layered hexagonal (held flat) ZnO with Ca on 25% of the cation sites, clamped to the wurtzite phase's (0001) plane at +1% biaxial strain, one quasi-random Zn36Ca12O48 cell
functional: DFT (r2SCAN)
remark: not checked against measurements
energy referenced to the wurtzite film: 129.6 meV per formula unit

AlN, layered hexagonal, buckling suppressed by constraint, Zr dopant on 6.25% and compensating V_cation on 2.08% of cation sites, wz (0001) in-plane lattice, ε∥ = 0%, 1 SQS, Al44Zr3N48
functional: r2SCAN+rVV10
remark: not checked against measurements
energy referenced to the wurtzite film: 327.6 meV per formula unit

Al0.75Sc0.25N, layered hexagonal, buckling suppressed by constraint, Hf dopant on 6.25% and compensating V_cation on 2.08% of cation sites, wz (0001) in-plane lattice, ε∥ = +1%, 1 SQS, Al32Sc12Hf3N48
functional: DFT-PBEsol
remark: not checked against measurements
energy referenced to the wurtzite film: 107.0 meV per formula unit

layered hexagonal (held flat) AlN with Si on 6.25% of the cation sites and compensating vacancies on 2.08% of the cation sites, clamped to the wurtzite phase's (0001) plane at -2% biaxial strain, one quasi-random Al44Si3N48 cell
functional: DFT (LDA)
remark: not checked against measurements
energy referenced to the wurtzite film: 532.8 meV per formula unit

AlN, layered hexagonal, buckling suppressed by constraint, cation-site dopants Zn (16.7%) and Ti (16.7%), wz (0001) in-plane lattice, ε∥ = +3%, 1 SQS, Al32Zn8Ti8N48
functional: DFT (r2SCAN)
remark: not checked against measurements
energy referenced to the wurtzite film: 151.8 meV per formula unit

Cd-doped layered hexagonal ZnO (8.33% of cation sites, layers held flat), wz (0001) in-plane lattice, ε∥ = -3%, 1 SQS, Zn44Cd4O48
functional: r2SCAN+rVV10
remark: not checked against measurements
energy referenced to the wurtzite film: 367.9 meV per formula unit

AlN, layered hexagonal, buckling suppressed by constraint, cation-site dopants Zn (16.7%) and Hf (16.7%), wz (0001) in-plane lattice, ε∥ = 0%, 1 SQS, Al32Zn8Hf8N48
functional: DFT (LDA)
remark: not checked against measurements
energy referenced to the wurtzite film: 289.4 meV per formula unit

layered hexagonal (held flat) ZnO with Ca on 8.33% of the cation sites, clamped to the wurtzite phase's (0001) plane at +1% biaxial strain, one quasi-random Zn44Ca4O48 cell
functional: r2SCAN+rVV10
remark: not checked against measurements
energy referenced to the wurtzite film: 171.1 meV per formula unit

AlN, layered hexagonal, buckling suppressed by constraint, cation-site dopants Mg (25%) and Ta (12.5%), wz (0001) in-plane lattice, ε∥ = -3%, 1 SQS, Al30Mg12Ta6N48
functional: HSE06 on r2SCAN+rVV10 geometries
remark: not checked against measurements
energy referenced to the wurtzite film: 455.0 meV per formula unit

AlN, layered hexagonal, buckling suppressed by constraint, cation-site dopants Mg (8.33%) and Si (8.33%), wz (0001) in-plane lattice, ε∥ = -2%, 1 SQS, Al40Mg4Si4N48
functional: r2SCAN+rVV10
remark: not checked against measurements
energy referenced to the wurtzite film: 581.5 meV per formula unit

Al0.75Sc0.25N, layered hexagonal, buckling suppressed by constraint, Si dopant on 6.25% and compensating V_cation on 2.08% of cation sites, wz (0001) in-plane lattice, ε∥ = +1%, 1 SQS, Al32Sc12Si3N48
functional: HSE06 on r2SCAN+rVV10 geometries
remark: not checked against measurements
energy referenced to the wurtzite film: 224.9 meV per formula unit

GaN, layered hexagonal, buckling suppressed by constraint, cation-site dopants Ca (16.7%) and Si (16.7%), wz (0001) in-plane lattice, ε∥ = 0%, 1 SQS, Ga32Ca8Si8N48
functional: DFT-PBEsol
remark: not checked against measurements
energy referenced to the wurtzite film: 470.4 meV per formula unit